Calculated properties

With PBE, we obtain for the (11-20) surface of NbSiC2 (R3m) (4.8 Å film) a DOS near E$_{F}$ (about ±0.2 eV) of 0.257 states/eV per atom.

Calculations on a (001)-oriented surface of monoclinic Ta$_{3}$Ge$_{5}$Si (C2, monoclinic) (13.4 Å thick film) with r²SCAN yield a DOS near E$_{F}$ (about ±0.2 eV) of 0.605 states/eV per atom.

Calculations on a (001)-oriented surface of orthorhombic NbPdSi (niobium palladium silicide) (Pnma, orthorhombic) (3.7 Å thick film) with PBEsol yield a DOS near E$_{F}$ (about ±0.2 eV) of 0.733 states/eV per atom.

With PBE, we obtain for a (110) surface slab of intermetallic LiPd$_{2}$Sn (t ≈ 9 Å, outermost Sn atoms replaced with Zn) (remark: doubtful) a DOS near E$_{F}$ (about ±0.2 eV) of 0.465 states/eV per atom.

With r²SCAN, we obtain for a (110)-oriented surface of tetragonal Sr$_{2}$SnBiP$_{2}$ (strontium tin bismuth phosphide) (P4mm, tetragonal) (12.6 Å thick film) a DOS near E$_{F}$ (about ±0.2 eV) of 0.282 states/eV per atom.

Calculations on a (010)-oriented surface of orthorhombic TaWGe$_{2}$Si$_{2}$ (Amm2, orthorhombic) (4.6 Å thick film) with PBE yield a DOS near E$_{F}$ (about ±0.2 eV) of 0.773 states/eV per atom.

Calculations on the (001) surface of Al (Fm-3m) (4.0 Å film) with LDA yield a DOS near E$_{F}$ (about ±0.2 eV) of 0.528 states/eV per atom.

Calculations on Fe2Co3 (I4/mmm) with PW91 yield a DOS near E$_{F}$ (about ±0.2 eV) of 0.671 states/eV per atom, a spin polarisation of the electronic states near the Fermi level of -57.60 % and a maximum site-projected spin moment of 2.795 Bohr magnetons.

Calculations on a (0001)-oriented surface of hexagonal Ge (germanium) (P6$_{3}$/mmc, hexagonal) (7.4 Å thick film) with PBEsol yield a DOS near E$_{F}$ (about ±0.2 eV) of 0.481 states/eV per atom.

With PBEsol, we obtain for a (010)-oriented surface of orthorhombic WNbO$_{4}$ (tungsten niobium oxide) (Cmmm, orthorhombic) (14.1 Å thick film) a DOS near E$_{F}$ (about ±0.2 eV) of 0.491 states/eV per atom.

Calculations on a (11$\bar{2}$0)-oriented surface of rhombohedral TiHfCN (R3m, rhombohedral) (6.3 Å thick film) with r2SCAN+SOC (remark: doubtful) yield a DOS near E$_{F}$ (about ±0.2 eV) of 0.370 states/eV per atom.

Calculations on a (100)-oriented surface of orthorhombic HfZrC (hafnium zirconium carbide) (Pmn2$_{1}$, orthorhombic) (5.0 Å thick film) with PBEsol yield a DOS near E$_{F}$ (about ±0.2 eV) of 0.750 states/eV per atom.

With PBEsol, we obtain for a (100)-oriented surface of tetragonal BaMgGe (barium magnesium germanide) (P4/nmm, tetragonal) (11.6 Å thick film) (remark: doubtful) a DOS near E$_{F}$ (about ±0.2 eV) of 0.273 states/eV per atom.

With LDA, we obtain for tetragonal TiVC$_{2}$ (titanium vanadium carbide) (P4/mmm, tetragonal) a DOS near E$_{F}$ (about ±0.2 eV) of 0.418 states/eV per atom and a mean magnitude of the group velocity on the Fermi surface of 4.370 10⁵ m/s.

With r²SCAN, we obtain for orthorhombic intermetallic TaMo$_{2}$ (Fmmm, orthorhombic) a DOS near E$_{F}$ (about ±0.2 eV) of 0.495 states/eV per atom and a mean magnitude of the group velocity on the Fermi surface of 7.766 10⁵ m/s.

Calculations on CaF2-type nickel disilicide with PBEsol yield a DOS near E$_{F}$ (about ±0.2 eV) of 0.298 states/eV per atom and a mean magnitude of the group velocity on the Fermi surface of 6.648 10⁵ m/s.